Computed values

RPBE on rescaled rev-vdW-DF2 geometries predicts that P substituting for one Si atom at a depth of 1.9 Å in Co/Si-terminated CoSi2(110) (remark: the same calculation in rev-vdW-DF2 missed its lab check on pure metals) has a substitutional impurity formation energy (μ_P set by gaseous PH3 minus 3/2 H2, μ_Si by bulk solid Si) of 0.34 eV and a segregation energy relative to the equivalent site 3.8 Å below the surface (negative if this site is favored) of 0.07 eV.
r2SCAN+rVV10 on rescaled rev-vdW-DF2 geometries gives Ag substituting for one Ru atom in the first layer of the Ru(10-10) surface (remark: the same calculation in rev-vdW-DF2 missed its lab check on pure metals) a ΔE_sub (Ag from Ag(s), Ru to Ru(s)) of 0.07 eV and a segregation energy relative to the equivalent site 4.6 Å below the surface (negative if this site is favored) of -1.73 eV.
BEEF-vdW on rescaled rev-vdW-DF2 geometries gives S substituting for one Si atom in the top layer of the Co/Si-terminated CoSi(100) surface (optimized geometry has S off its nominal site) (remark: the same calculation in rev-vdW-DF2 missed its lab check on pure metals; the clean slab may be magnetic) a ΔE for host + H2S(g) → host with S replacing one Si + H2(g) + Si(s) of -0.02 eV.
r2SCAN+rVV10 on rescaled rev-vdW-DF2 geometries predicts that Ti in place of one Si atom 4.6 Å below the Si-terminated NiSi2(111) surface (remark: the same calculation in rev-vdW-DF2 missed its lab check on pure metals) has a ΔE_sub (Ti from Ti(s), Si to Si(s)) of -0.47 eV.
RPBE on rescaled rev-vdW-DF2 geometries gives the Mo_Al defect 4.2 Å beneath the Al/Ni-terminated (110) surface of NiAl (remark: the same calculation in rev-vdW-DF2 missed its lab check on pure metals) a ΔE_sub (Mo from Mo(s), Al to Al(s)) of 2.23 eV.
rev-vdW-DF2 predicts that the Cu(111) slab with a single F-for-Cu substitution at 4.1 Å depth (remark: this method missed its lab check on pure metals) has a substitution energy ΔE_sub (F source: HF gas minus 0.5 H2, Cu sink: solid Cu) of 1.81 eV.
BEEF-vdW on rescaled rev-vdW-DF2 geometries predicts that the Mo(111) slab with a single Cu-for-Mo substitution at 5.2 Å depth (remark: the same calculation in rev-vdW-DF2 missed its lab check on pure metals; run without spin, though it may be magnetic) has a ΔE_sub (Cu from Cu(s), Mo to Mo(s)) of 1.36 eV.
r2SCAN+rVV10 on rescaled rev-vdW-DF2 geometries predicts that substitutional Hf on one Si site 4.4 Å below the Si-terminated C54-TiSi2(111) surface (indices refer to a cell with a < b < c) (remark: the same calculation in rev-vdW-DF2 missed its lab check on pure metals; the clean surface is partly reconstructed) has a ΔE_sub (Hf from Hf(s), Si to Si(s)) of 1.20 eV.
rev-vdW-DF2 predicts that F substituting for one Pt atom at a depth of 4.0 Å in Si-terminated PtSi(011) (indexed with b < a < c, F off-site after relaxation) (remark: this method missed its lab check on pure metals) has a substitution energy ΔE_sub (F source: HF gas minus 0.5 H2, Pt sink: solid Pt) of 2.11 eV.
rev-vdW-DF2 predicts that S in place of one Ni atom 5.2 Å below the ferromagnetic Ni(100) surface (remark: this method missed its lab check on pure metals) has an E_f(S_Ni) referenced to H2S(g) − H2(g) and to FM bulk Ni of 0.25 eV.
RPBE on rescaled rev-vdW-DF2 geometries gives the Si-terminated TaSi2(10-12) slab with Ge substituted at one Si site 1.9 Å below the surface (remark: the same calculation in rev-vdW-DF2 missed its lab check on pure metals) a ΔE_sub (Ge from Ge(s), Si to Si(s)) of 0.61 eV and a segregation energy relative to the equivalent site 4.2 Å below the surface (negative if this site is favored) of 0.07 eV.
rev-vdW-DF2 gives B substituting for one Si atom at a depth of 5.0 Å in Ni/Si-terminated NiSi(010) (shortest axis b, longest axis c) (remark: this method missed its lab check on pure metals) a substitutional impurity formation energy (μ_B set by gaseous BH3 minus 3/2 H2, μ_Si by bulk solid Si) of 0.13 eV.
PBEsol on r2SCAN geometries predicts that an Y atom occupying an Ta site in amorphous Ta36Si14N50 (mean value over the sites sampled) (remark: not checked against measurements; a learned potential made the glass; only 1 site gave a value) has an E_sub with μ_Y and μ_Ta set to the bulk elements of -0.26 eV.
rev-vdW-DF2 gives P substituting for one Nb atom at a depth of 4.1 Å in Si-terminated NbSi2(10-12) (optimized geometry has P off its nominal site) (remark: this method missed its lab check on pure metals; metastable, as a structure with a displaced host atom lies lower) a substitutional impurity formation energy (μ_P set by gaseous PH3 minus 3/2 H2, μ_Nb by bulk solid Nb) of 3.47 eV.
r2SCAN+rVV10 on rescaled rev-vdW-DF2 geometries gives As in place of one Al atom 5.8 Å below the Al-terminated RuAl(100) surface (remark: the same calculation in rev-vdW-DF2 missed its lab check on pure metals) a substitutional impurity formation energy (μ_As set by gaseous AsH3 minus 3/2 H2, μ_Al by bulk solid Al) of -0.06 eV.
RPBE on rescaled rev-vdW-DF2 geometries predicts that S_Cu in CuAl2(001) (θ phase, Al-terminated, site depth 1.0 Å) (optimized geometry has S off its nominal site) (remark: the same calculation in rev-vdW-DF2 missed its lab check on pure metals) has a ΔE for host + H2S(g) → host with S replacing one Cu + H2(g) + Cu(s) of -0.63 eV.
RPBE on rescaled rev-vdW-DF2 geometries predicts that F in place of one Ta atom 3.7 Å below the N-terminated ε-TaN(10-11) surface (F relaxes off the site) (remark: the same calculation in rev-vdW-DF2 missed its lab check on pure metals; metastable, as a structure with a displaced host atom lies lower) has a substitution energy ΔE_sub (F source: HF gas minus 0.5 H2, Ta sink: solid Ta) of 3.63 eV.
BEEF-vdW on rescaled rev-vdW-DF2 geometries predicts that the Ir(111) slab with a single In-for-Ir substitution at 4.4 Å depth (remark: the same calculation in rev-vdW-DF2 missed its lab check on pure metals) has a substitutional impurity formation energy (μ_In set by gaseous InH3 minus 3/2 H2, μ_Ir by bulk solid Ir) of -1.22 eV.
rev-vdW-DF2 predicts that fluorine replacing one molybdenum atom 2.4 Å beneath the silicon-terminated (10-11) face of hexagonal MoSi2 (optimized geometry has F off its nominal site) (remark: this method missed its lab check on pure metals; metastable, as the impurity lies over 1 eV lower away from the site) has a substitution energy ΔE_sub (F source: HF gas minus 0.5 H2, Mo sink: solid Mo) of 2.81 eV and a segregation energy relative to the equivalent site 4.6 Å below the surface (negative if this site is favored) of -0.73 eV.
RPBE on r2SCAN geometries gives an Ir atom occupying an Ta site in amorphous Ir45Ta55 (mean value over the sites sampled) (remark: not checked against measurements; a learned potential made the glass; only 2 sites gave a value) an E_sub with μ_Ir and μ_Ta set to the bulk elements of -0.56 eV.
PBEsol on r2SCAN geometries gives an Rh atom occupying an Mo site in amorphous MoN (mean value over the sites sampled) (remark: not checked against measurements; a learned potential made the glass) an E_sub with μ_Rh and μ_Mo set to the bulk elements of 1.58 eV.
r2SCAN+rVV10 on rescaled rev-vdW-DF2 geometries predicts that F in place of one Ti atom 2.2 Å below the TiN(100) surface (optimized geometry has F off its nominal site) (remark: the same calculation in rev-vdW-DF2 missed its lab check on pure metals; metastable, as a structure with a displaced host atom lies lower) has a substitution energy ΔE_sub (F source: HF gas minus 0.5 H2, Ti sink: solid Ti) of 5.18 eV.
rev-vdW-DF2 gives the Rh(111) slab with a single B-for-Rh substitution at 2.2 Å depth (optimized geometry has B off its nominal site) (remark: this method missed its lab check on pure metals) a substitutional impurity formation energy (μ_B set by gaseous BH3 minus 3/2 H2, μ_Rh by bulk solid Rh) of -0.30 eV and a segregation energy relative to the equivalent site 4.3 Å below the surface (negative if this site is favored) of -0.54 eV.
r2SCAN+rVV10 on rescaled rev-vdW-DF2 geometries predicts that the Al(111) slab with a single Cu-for-Al substitution at 2.4 Å depth (remark: the same calculation in rev-vdW-DF2 missed its lab check on pure metals) has a ΔE_sub (Cu from Cu(s), Al to Al(s)) of -0.02 eV and a segregation energy relative to the equivalent site 4.7 Å below the surface (negative if this site is favored) of -0.01 eV.